Relaxed structures from a DFT study of these cases:
- C on O's site with added H near the interface of amorphous HfO2 on amorphous InGaZnO4
- C on O's site near the interface of amorphous HfO2 on amorphous InGaZnO4

They can include metastable forms and reference structures, such as a clean host or a free molecule. Learned potentials proposed many of the starting structures, and made any amorphous part.

A periodic cell (CGa20HHf40In20O159Zn20, charge +5), relaxed in r2SCAN:
261
Lattice="11 0 0 0 11 0 0 0 26.3517" pbc="T T T"
O 7.853 1.008 0.026
In 1.907 9.288 0.008
Zn 6.827 4.724 0.081
O 6.023 8.349 0.165
O 5.191 0.034 0.406
O 4.359 5.622 0.452
O 3.378 8.058 0.8
C 9.7 6.289 0.947
In 9.496 2.311 0.998
Ga 1.332 4.053 0.969
O 10.842 6.946 0.968
Zn 5.195 1.978 1.051
O 7.523 9.803 1.601
O 0.705 9.988 1.607
Zn 6.971 7.48 1.719
In 4.831 9.481 1.825
In 1.81 0.853 1.869
O 7.04 5.41 1.858
In 9.62 9.601 1.905
O 0.703 2.659 2.043
Zn 7.282 0.628 2.165
O 3.608 1.982 2.219
O 1.767 5.277 2.191
O 6.642 2.424 2.305
In 3.637 6.409 2.363
O 9.303 0.776 2.602
Ga 8.779 5.521 2.64
O 8.724 7.654 2.56
Ga 0.626 6.67 2.684
O 9.217 3.644 2.757
O 5.328 7.678 2.833
O 3.129 10.3 2.75
Zn 6.118 4.107 3.078
O 1.904 7.795 3.096
O 5.817 10.764 3.409
Zn 3.145 3.177 3.594
O 4.397 4.724 3.601
Ga 1.523 9.539 3.614
Zn 4.158 0.669 3.736
In 0.145 3.814 3.842
O 10.417 5.881 3.793
O 10.458 9.315 3.937
O 1.218 0.544 4.011
Zn 8.201 2.468 4.021
O 7.772 5.963 4.486
In 10.2 0.389 4.628
In 9.154 7.711 4.668
O 1.933 3.947 4.838
In 5.789 7.288 4.827
O 3.645 6.883 4.903
Ga 6.816 10.405 4.892
O 6.722 3.328 5.006
O 7.31 8.693 5.106
O 8.15 0.718 5.214
O 10.192 2.605 5.218
O 3.703 1.747 5.263
O 2.115 9.466 5.429
In 3.601 4.961 5.686
Ga 7.275 4.849 5.896
In 2.006 0.61 6.107
Zn 5.376 2.169 6.077
Ga 3.015 8.053 6.158
O 5.92 0.144 6.323
O 5.679 5.712 6.294
O 10.985 10.754 6.498
O 9.934 7.569 6.569
O 4.788 8.481 6.707
Zn 0.425 8.816 6.875
Ga 10.661 3.076 6.971
Ga 7.736 1.024 7.116
O 8.339 4.917 7.389
O 1.849 7.429 7.405
O 0.077 4.789 7.465
Ga 4.885 10.152 7.503
O 1.018 1.932 7.617
Ga 9.764 6.115 7.641
O 6.461 2.307 7.671
O 3.295 4.532 7.653
O 3.149 10.736 7.705
O 9.199 2.195 7.769
Zn 5.589 7.001 7.789
O 8.473 10.607 8.024
Zn 1.726 5.629 8.193
In 10.403 0.419 8.46
O 7.253 7.282 8.705
O 0.611 9.564 8.845
In 7.814 3.497 8.934
O 5.785 10.439 9.046
Zn 2.033 2.288 9.193
Ga 4.221 4.547 9.34
O 4.55 6.451 9.301
In 7.601 9.215 9.264
Ga 2.394 10.021 9.28
O 10.3 6.695 9.364
Zn 5.516 1.421 9.457
O 3.951 2.685 9.561
O 3.685 8.918 9.96
O 6.124 4.488 10.062
Ga 10.92 8.367 10.099
O 2.421 5.431 10.157
O 2.176 0.486 10.308
O 7.208 1.967 10.257
O 10.111 0.964 10.422
O 9.012 4.002 10.613
In 6.378 6.615 10.574
Ga 3.19 7.178 10.569
O 9.3 9.081 10.616
Ga 9.653 5.717 10.804
O 1.368 2.771 10.982
O 1.43 7.952 11.084
O 6.524 8.803 11.105
Ga 4.947 9.87 11.077
O 5.106 0.688 11.322
In 8.323 0.667 11.363
Zn 0.661 0.631 11.571
In 3.427 1.843 11.586
Zn 6.816 3.376 11.698
Ga 1.736 4.425 11.672
O 8.216 6.468 11.652
O 0.004 5.213 11.943
O 4.594 6.766 11.913
O 3.55 3.927 12.13
In 9.878 3.255 12.456
In 8.603 8.479 12.562
O 0.312 9.986 12.598
O 4.215 9.404 12.728
O 7.949 2.198 12.895
Ga 4.519 5.223 12.881
Ga 1.079 8.354 12.962
O 8.168 10.548 13.068
O 10.783 1.584 13.23
O 6.268 4.571 13.192
O 2.693 1.034 13.356
O 2.029 6.699 13.439
O 10.415 7.503 13.373
Zn 5.526 8.221 13.374
O 1.22 3.947 13.604
Zn 7.831 5.856 13.723
O 7.233 7.663 13.862
Zn 10.245 10.739 13.95
O 9.392 4.618 14.049
Hf 0.238 5.745 14.123
Zn 3.316 10.32 14.105
Hf 1.443 2.139 14.436
Hf 7.482 1.018 14.623
O 4.282 5.482 14.719
O 1.894 8.864 14.735
O 5.706 2.285 15.032
Hf 3.033 7.111 15.219
O 4.741 8.201 15.242
Hf 5.752 4.258 15.34
O 9.004 10.923 15.461
O 0.703 0.354 15.56
O 6.111 10.867 15.662
O 8.471 2.41 15.767
O 2.9 2.606 15.838
O 7.367 5.311 15.84
O 1.675 5.654 15.831
O 10.229 6.051 15.948
O 0.141 2.842 15.957
O 3.412 10.701 16.049
Hf 9.24 4.3 16.24
Hf 4.543 1.282 16.441
Hf 10.055 1.202 16.611
Hf 5.862 9.078 16.629
Hf 1.401 9.759 16.64
O 7.602 8.224 16.799
O 2.486 7.842 17.113
O 10.885 8.317 17.11
O 5.414 4.257 17.287
Hf 1.786 3.355 17.441
Hf 0.656 6.449 17.404
O 10.912 4.355 17.706
O 5.17 7.385 17.823
O 10.477 10.642 17.893
O 5.885 1.429 17.984
Hf 6.78 6.083 17.988
Hf 9.091 8.87 17.993
O 8.353 4.63 18.079
O 3.526 2.268 18.226
O 9.418 2.063 18.373
O 2.28 10.235 18.351
O 2.165 5.14 18.543
O 5.169 9.879 18.486
O 1.097 1.948 18.636
O 8.023 10.483 18.605
Hf 3.651 8.447 18.893
Hf 5.298 3.168 19.037
O 8.164 7.256 19.038
O 10.624 6.138 19.319
Hf 9.817 3.897 19.364
Hf 2.611 0.873 19.588
O 5.907 5.24 19.605
O 1.75 7.727 19.622
Hf 6.343 0.207 19.672
Hf 9.665 0.491 19.665
O 10.053 8.874 20.001
O 6.925 2.459 20.101
O 4.608 1.225 20.346
Hf 1.387 5.716 20.3
O 4.355 7.554 20.607
O 3.022 9.893 20.552
O 0.465 0.17 20.684
O 4.184 3.753 20.666
O 0.515 3.979 20.719
Hf 9.258 7.008 20.715
O 9.615 2.294 20.892
O 8.812 4.952 20.857
Hf 0.985 9.106 20.858
O 8.178 0.08 21.013
Hf 4.711 5.569 21.344
O 2.317 1.943 21.364
O 5.976 9.936 21.416
Hf 7.612 3.464 21.673
O 0.191 7.047 21.78
Hf 0.428 2.236 21.852
O 2.641 5.895 21.87
O 7.815 7.9 21.851
Hf 4.196 9.229 22.12
Hf 4.19 2.261 22.24
O 6.542 5.193 22.186
O 2.143 8.7 22.539
Hf 7.734 9.92 22.54
O 6.235 2.335 22.83
O 4.043 0.128 22.856
O 4.253 4.248 23.101
O 9.77 9.268 23.104
O 5.06 7.604 23.243
Hf 1.713 6.945 23.272
O 8.645 3.156 23.394
Hf 6.927 6.76 23.39
O 0.712 0.867 23.475
O 0.38 3.416 23.572
O 8.864 6.111 23.75
O 8.617 0.417 23.853
O 3.346 2.121 24.222
O 6.217 0.052 24.414
O 7.61 8.543 24.372
Hf 9.767 4.414 24.532
Hf 10.394 10.756 24.486
Hf 7.337 1.991 24.61
O 0.183 6.195 24.611
O 2.98 6.22 24.648
Hf 9.682 7.89 24.654
Hf 4.143 0.204 24.871
O 0.553 8.835 24.851
O 3.673 9.252 24.863
Hf 1.329 2.188 25.001
O 5.979 5.794 24.958
Hf 4.146 4.285 25.081
H 0.671 6.159 25.449
Hf 4.505 7.336 25.511
O 5.653 2.98 25.706
O 8.364 3.569 25.827
O 10.737 1.214 25.91
Hf 7.215 10.008 25.933
O 9.324 9.501 25.979
O 2.328 0.468 26.057
O 2.538 3.516 26.093
O 10.946 3.854 26.126
O 8.993 6.486 26.254

A periodic cell (CGa20HHf40In20O159Zn20, charge +5), relaxed in r2SCAN:
261
Lattice="11 0 0 0 11 0 0 0 26.3517" pbc="T T T"
O 7.844 1.013 0.037
Zn 6.881 4.779 0.026
O 6.009 8.365 0.164
O 5.186 0.056 0.426
O 4.364 5.632 0.478
O 3.367 8.075 0.824
In 9.482 2.312 0.925
Ga 1.327 4.106 0.915
C 9.692 6.31 0.94
Zn 5.157 2.005 1.019
O 10.812 6.997 0.956
O 7.535 9.774 1.584
O 0.726 9.967 1.635
Zn 6.978 7.536 1.719
O 7.035 5.447 1.835
In 4.807 9.501 1.814
In 1.809 0.853 1.861
In 9.629 9.607 1.877
Zn 7.248 0.615 2.056
O 0.762 2.709 2.067
O 3.589 2.001 2.218
O 1.791 5.301 2.165
In 3.647 6.446 2.337
O 6.568 2.405 2.353
O 9.284 0.804 2.59
Ga 8.769 5.552 2.635
Ga 0.619 6.686 2.623
O 8.734 7.661 2.586
O 9.127 3.631 2.729
O 3.132 10.318 2.795
O 5.326 7.705 2.856
Zn 6.119 4.164 3.014
O 1.898 7.764 3.167
O 5.815 10.79 3.382
Zn 3.137 3.248 3.547
O 4.403 4.727 3.624
Ga 1.52 9.539 3.611
Zn 4.171 0.727 3.73
In 0.004 3.742 3.761
O 10.459 5.836 3.758
Zn 8.019 2.402 3.879
O 10.456 9.343 3.932
O 1.217 0.565 4.018
H 1.84 5.185 4.5
O 7.824 5.981 4.468
In 10.186 0.412 4.617
In 9.17 7.745 4.67
O 1.889 4.256 4.78
In 5.804 7.36 4.843
Ga 6.812 10.447 4.867
O 6.691 3.383 5
O 3.662 6.809 4.96
O 7.334 8.747 5.12
O 8.132 0.774 5.202
O 3.64 1.907 5.213
O 10.32 2.577 5.263
O 2.105 9.446 5.438
In 3.927 4.9 5.756
Ga 7.37 4.862 5.874
In 1.988 0.6 6.099
Zn 5.365 2.182 6.063
O 5.835 0.19 6.244
Ga 3.013 8.025 6.156
O 5.814 5.788 6.317
O 10.975 10.761 6.491
O 9.976 7.561 6.552
O 4.795 8.494 6.68
Zn 0.444 8.826 6.872
Ga 10.7 3.087 7.011
Ga 7.771 1.072 7.106
O 8.41 4.909 7.38
O 1.871 7.434 7.434
O 0.141 4.797 7.468
Ga 4.883 10.175 7.468
O 1.055 1.93 7.626
O 6.479 2.325 7.646
O 3.367 4.503 7.645
Ga 9.822 6.119 7.645
O 3.148 10.752 7.689
O 9.226 2.211 7.778
Zn 5.617 7.07 7.818
O 8.474 10.622 7.985
Zn 1.794 5.625 8.179
In 10.41 0.411 8.458
O 7.287 7.301 8.711
O 0.626 9.568 8.836
In 7.828 3.512 8.94
O 5.804 10.456 8.993
Zn 2.065 2.264 9.206
O 4.572 6.452 9.29
In 7.613 9.242 9.258
Ga 2.41 10.019 9.273
Ga 4.255 4.541 9.375
O 10.324 6.702 9.365
Zn 5.536 1.412 9.456
O 3.981 2.678 9.567
O 3.71 8.919 9.941
O 6.149 4.497 10.066
O 2.455 5.418 10.141
Ga 10.938 8.375 10.102
O 7.226 1.968 10.245
O 2.201 0.474 10.315
O 10.131 0.96 10.414
O 9.036 4.004 10.608
In 6.404 6.631 10.583
Ga 3.209 7.178 10.561
O 9.314 9.091 10.604
Ga 9.677 5.719 10.805
O 1.398 2.763 10.982
O 1.455 7.954 11.076
O 6.53 8.819 11.083
Ga 4.949 9.863 11.089
O 5.125 0.677 11.314
In 8.345 0.673 11.366
Zn 0.679 0.628 11.573
In 3.451 1.84 11.599
O 8.242 6.477 11.644
Zn 6.835 3.377 11.705
Ga 1.755 4.419 11.673
O 0.029 5.211 11.936
O 4.609 6.767 11.899
O 3.576 3.934 12.113
In 9.894 3.258 12.464
In 8.634 8.483 12.564
O 0.311 9.97 12.582
O 4.215 9.394 12.729
O 7.964 2.199 12.888
Ga 4.534 5.231 12.882
Ga 1.097 8.347 12.963
O 8.173 10.545 13.059
O 10.801 1.578 13.215
O 6.28 4.574 13.186
O 2.706 1.028 13.356
O 2.043 6.69 13.433
O 10.433 7.495 13.371
Zn 5.537 8.229 13.389
O 1.235 3.94 13.599
Zn 7.842 5.854 13.737
O 7.246 7.658 13.834
O 9.403 4.619 14.043
Zn 10.275 10.738 13.957
Hf 0.251 5.737 14.132
Zn 3.327 10.314 14.115
Hf 1.457 2.134 14.445
Hf 7.489 1.008 14.623
O 4.29 5.479 14.716
O 1.903 8.86 14.727
O 5.71 2.278 15.02
Hf 3.041 7.106 15.22
O 4.747 8.198 15.238
Hf 5.755 4.247 15.341
O 0.712 0.345 15.548
O 9.016 10.921 15.451
O 6.116 10.867 15.658
O 8.475 2.405 15.759
O 2.906 2.609 15.841
O 7.367 5.302 15.835
O 1.679 5.652 15.829
O 0.147 2.833 15.947
O 10.234 6.039 15.95
O 3.426 10.699 16.047
Hf 9.24 4.294 16.247
Hf 4.548 1.282 16.443
Hf 10.06 1.2 16.612
Hf 5.857 9.083 16.638
Hf 1.398 9.748 16.643
O 7.615 8.287 16.737
O 2.496 7.837 17.105
O 10.894 8.306 17.096
O 5.41 4.221 17.284
Hf 0.662 6.439 17.417
Hf 1.785 3.346 17.457
O 10.905 4.33 17.704
O 5.178 7.369 17.817
O 10.484 10.63 17.875
O 5.879 1.406 17.992
Hf 6.749 6.038 18.012
Hf 9.086 8.874 17.958
O 8.34 4.601 18.077
O 3.517 2.246 18.231
O 2.295 10.225 18.336
O 9.412 2.042 18.368
O 5.169 9.853 18.505
O 1.09 1.927 18.633
O 2.148 5.132 18.554
O 8.018 10.479 18.598
Hf 3.643 8.425 18.898
Hf 5.287 3.138 19.049
O 8.142 7.252 18.988
O 10.595 6.117 19.289
Hf 9.807 3.874 19.366
Hf 2.597 0.844 19.591
O 5.876 5.207 19.607
O 1.732 7.712 19.588
Hf 6.338 0.178 19.688
Hf 9.662 0.464 19.665
O 10.024 8.881 19.974
O 6.911 2.447 20.12
Hf 1.353 5.721 20.326
O 4.598 1.197 20.351
O 4.319 7.513 20.612
O 2.996 9.86 20.551
O 0.459 0.143 20.684
O 4.157 3.717 20.67
O 0.495 3.966 20.718
Hf 9.245 7.013 20.67
O 8.795 4.949 20.849
O 9.615 2.266 20.878
Hf 0.963 9.056 20.874
O 8.165 0.059 21.009
O 2.307 1.916 21.369
Hf 4.64 5.531 21.361
O 5.954 9.908 21.429
Hf 7.593 3.481 21.681
O 0.175 7.073 21.69
Hf 0.418 2.214 21.848
O 7.799 7.881 21.826
O 2.579 5.851 21.91
Hf 4.145 9.198 22.132
Hf 4.176 2.229 22.243
O 6.488 5.186 22.173
Hf 7.721 9.89 22.532
O 2.11 8.646 22.551
O 6.228 2.333 22.846
O 4.027 0.1 22.86
O 4.229 4.216 23.105
O 9.759 9.231 23.095
O 5.01 7.607 23.266
O 8.661 3.159 23.373
Hf 6.887 6.768 23.357
Hf 1.635 6.889 23.369
O 0.697 0.844 23.477
O 0.412 3.393 23.567
O 8.727 6.063 23.792
O 8.593 0.382 23.878
O 3.337 2.084 24.227
O 7.579 8.54 24.349
O 6.2 0.055 24.429
O 0.07 6.202 24.438
Hf 9.841 4.455 24.49
Hf 10.386 10.699 24.471
Hf 7.347 2.006 24.592
Hf 9.7 7.797 24.631
O 3.003 6.196 24.66
O 0.558 8.822 24.833
Hf 4.146 0.197 24.872
O 5.94 5.798 24.95
O 3.654 9.25 24.886
Hf 1.325 2.152 24.998
Hf 4.143 4.296 25.081
Hf 4.493 7.341 25.503
O 5.653 2.987 25.707
O 8.366 3.583 25.8
O 10.752 1.154 25.926
Hf 7.232 9.986 25.895
O 9.329 9.473 25.97
O 2.335 0.457 26.084
O 2.537 3.504 26.082
O 10.921 3.789 26.134
O 8.953 6.508 26.275
In 1.89 9.276 26.337

A periodic cell (CGa20HHf40In20O159Zn20, charge +5), relaxed in r2SCAN:
261
Lattice="11 0 0 0 11 0 0 0 26.3517" pbc="T T T"
O 7.874 0.959 0.013
In 1.907 9.269 0.015
Zn 6.903 4.686 0.053
O 6.025 8.334 0.18
O 5.235 0.026 0.394
O 4.334 5.615 0.492
C 9.722 6.22 0.85
O 10.796 6.96 0.9
O 3.374 8.055 0.853
In 9.55 2.281 1.008
Ga 1.4 4.046 0.974
Zn 5.221 1.975 1.054
O 7.548 9.777 1.606
O 0.723 9.971 1.616
Zn 6.963 7.454 1.732
O 7.056 5.39 1.833
In 4.851 9.483 1.834
In 1.84 0.838 1.885
In 9.637 9.576 1.897
Zn 7.306 0.616 2.137
O 0.766 2.657 2.07
O 3.645 1.963 2.231
O 1.752 5.298 2.184
O 6.67 2.414 2.318
In 3.619 6.416 2.425
O 8.728 7.608 2.537
O 9.325 0.76 2.589
Ga 8.801 5.509 2.589
Ga 0.592 6.688 2.62
O 9.24 3.634 2.748
O 5.336 7.674 2.847
O 3.147 10.285 2.773
Zn 6.122 4.109 3.066
O 1.869 7.782 3.113
O 5.841 10.762 3.398
Zn 3.158 3.153 3.61
O 4.403 4.709 3.609
Ga 1.521 9.53 3.622
O 10.408 5.879 3.75
Zn 4.183 0.655 3.752
In 0.16 3.824 3.839
O 10.442 9.307 3.931
O 1.224 0.524 4.013
Zn 8.188 2.472 3.997
O 7.753 5.963 4.493
In 10.201 0.39 4.621
In 9.153 7.689 4.654
O 1.945 3.946 4.84
In 5.806 7.282 4.84
O 3.651 6.876 4.892
Ga 6.833 10.404 4.886
O 6.721 3.325 5.01
O 7.324 8.694 5.102
O 8.155 0.727 5.206
O 10.212 2.603 5.212
O 3.706 1.738 5.268
O 2.106 9.452 5.438
In 3.607 4.954 5.696
Ga 7.271 4.845 5.902
In 2.004 0.604 6.11
Zn 5.382 2.166 6.077
Ga 3.018 8.042 6.154
O 5.924 0.14 6.313
O 5.672 5.705 6.309
O 10.983 10.754 6.494
O 9.943 7.557 6.554
O 4.79 8.476 6.701
Zn 0.427 8.811 6.865
Ga 10.669 3.072 6.965
Ga 7.744 1.028 7.11
O 8.337 4.919 7.395
O 1.853 7.42 7.403
O 0.08 4.784 7.466
Ga 4.888 10.15 7.495
O 1.022 1.927 7.621
Ga 9.768 6.111 7.636
O 6.465 2.303 7.675
O 3.294 4.532 7.662
O 3.153 10.736 7.703
O 9.203 2.196 7.765
Zn 5.587 7.002 7.796
O 8.475 10.608 8.018
Zn 1.725 5.627 8.2
In 10.405 0.417 8.458
O 7.25 7.291 8.707
O 0.614 9.563 8.837
In 7.822 3.494 8.939
O 5.784 10.44 9.042
Zn 2.036 2.294 9.195
Ga 4.223 4.55 9.348
O 4.551 6.451 9.309
In 7.603 9.223 9.265
Ga 2.394 10.026 9.278
O 10.306 6.698 9.358
Zn 5.522 1.425 9.455
O 3.955 2.69 9.564
O 3.685 8.918 9.952
O 6.129 4.491 10.072
Ga 10.92 8.371 10.095
O 2.414 5.441 10.166
O 2.177 0.49 10.309
O 7.213 1.969 10.265
O 10.113 0.964 10.42
O 9.017 4.004 10.618
In 6.383 6.622 10.577
Ga 3.187 7.185 10.572
O 9.303 9.086 10.619
Ga 9.658 5.72 10.799
O 1.376 2.778 10.987
O 1.426 7.965 11.09
O 6.525 8.815 11.105
Ga 4.947 9.879 11.065
O 5.107 0.696 11.317
In 8.332 0.677 11.377
Zn 0.66 0.65 11.573
In 3.43 1.851 11.587
O 8.224 6.476 11.645
Zn 6.815 3.383 11.702
Ga 1.733 4.434 11.682
O 4.593 6.773 11.916
O 10.997 5.223 11.955
O 3.554 3.937 12.13
In 9.872 3.278 12.479
In 8.607 8.493 12.568
O 0.313 10.009 12.61
O 4.205 9.414 12.71
O 7.951 2.215 12.906
Ga 4.521 5.231 12.884
Ga 1.075 8.373 12.967
O 8.189 10.565 13.089
O 10.792 1.61 13.238
O 6.271 4.582 13.204
O 2.711 1.063 13.371
O 2.016 6.715 13.449
O 10.413 7.521 13.39
Zn 5.517 8.225 13.352
O 1.228 3.976 13.612
Zn 7.837 5.864 13.707
O 7.222 7.656 13.834
Zn 10.253 10.768 13.966
O 9.384 4.641 14.074
Hf 0.23 5.763 14.144
Zn 3.329 10.338 14.095
Hf 1.456 2.168 14.446
Hf 7.498 1.048 14.645
O 4.272 5.493 14.721
O 1.901 8.891 14.732
O 5.718 2.322 15.045
Hf 3.028 7.125 15.216
O 4.731 8.215 15.214
Hf 5.751 4.287 15.347
O 9.025 10.966 15.491
O 0.72 0.395 15.57
O 6.103 10.915 15.646
O 8.48 2.449 15.792
O 2.906 2.64 15.854
O 7.353 5.343 15.885
O 1.665 5.676 15.852
O 0.159 2.887 15.964
O 10.223 6.076 15.977
O 3.445 10.713 16.044
Hf 9.225 4.34 16.283
Hf 4.542 1.319 16.442
Hf 10.076 1.258 16.638
O 7.618 8.442 16.646
Hf 5.821 9.13 16.601
Hf 1.414 9.79 16.628
O 2.5 7.864 17.108
O 10.901 8.358 17.084
O 5.403 4.262 17.304
Hf 0.657 6.486 17.429
Hf 1.779 3.392 17.461
O 10.888 4.358 17.742
O 5.186 7.401 17.8
Hf 9.072 8.968 17.872
O 10.478 10.684 17.893
O 5.872 1.433 17.997
Hf 6.709 6.041 18.014
O 8.327 4.643 18.136
O 3.518 2.287 18.241
O 2.301 10.265 18.332
O 9.423 2.092 18.406
O 5.163 9.875 18.503
O 1.098 1.957 18.628
O 2.132 5.177 18.574
O 8.015 10.542 18.607
O 8.128 7.336 18.91
Hf 3.635 8.449 18.885
Hf 5.289 3.158 19.059
O 10.569 6.154 19.297
Hf 9.793 3.927 19.409
Hf 2.597 0.884 19.584
O 5.869 5.235 19.628
O 1.712 7.75 19.579
Hf 6.327 0.185 19.685
Hf 9.642 0.498 19.687
O 10.016 8.965 19.959
O 6.92 2.487 20.132
Hf 1.326 5.763 20.341
O 4.606 1.218 20.356
O 2.988 9.889 20.545
Hf 9.223 7.151 20.584
O 4.302 7.528 20.594
O 0.447 0.192 20.706
O 4.167 3.726 20.686
O 0.497 3.991 20.74
O 9.595 2.311 20.921
Hf 0.964 9.093 20.877
O 8.148 0.077 21.038
O 8.828 5.037 20.981
O 2.319 1.938 21.381
Hf 4.633 5.542 21.369
O 5.951 9.908 21.416
Hf 7.592 3.477 21.716
O 0.162 7.139 21.68
Hf 0.427 2.219 21.86
O 2.574 5.872 21.91
O 7.792 7.895 21.851
Hf 4.137 9.216 22.102
O 6.481 5.2 22.197
Hf 4.192 2.233 22.256
O 2.116 8.672 22.546
Hf 7.691 9.936 22.573
H 8.946 5.678 22.652
O 4.04 0.099 22.86
O 6.258 2.325 22.87
O 4.23 4.215 23.119
O 9.753 9.249 23.107
O 4.984 7.593 23.224
O 8.68 3.2 23.419
Hf 6.797 6.815 23.377
Hf 1.662 6.913 23.377
O 0.738 0.834 23.484
O 0.438 3.367 23.602
O 8.77 5.971 23.585
O 8.652 0.435 23.839
O 3.395 2.069 24.25
O 0.071 6.187 24.38
O 7.634 8.46 24.389
O 6.265 10.928 24.36
Hf 10.405 10.727 24.476
Hf 7.409 1.998 24.626
Hf 9.931 4.396 24.582
Hf 9.759 7.833 24.619
O 3.017 6.189 24.652
O 0.585 8.807 24.827
Hf 4.189 0.154 24.875
O 3.661 9.223 24.903
Hf 1.385 2.118 25.028
O 5.98 5.799 24.984
Hf 4.171 4.275 25.101
Hf 4.474 7.307 25.586
O 5.705 2.989 25.721
O 10.779 1.148 25.929
O 8.438 3.514 25.854
Hf 7.252 9.951 25.933
O 9.36 9.444 25.97
O 2.371 0.436 26.076
O 2.594 3.466 26.113
O 9.041 6.325 26.11
O 0.011 3.763 26.158
